{"formula": "CdCN2", "sg": "P63/mmc", "case": "wavelength: 589", "xc": "DFT-HSE06", "index of refraction at λ = 589 nm (HSE06)": 2.04, "birefringence Δn (λ = 589 nm, HSE06 bands)": 0.718}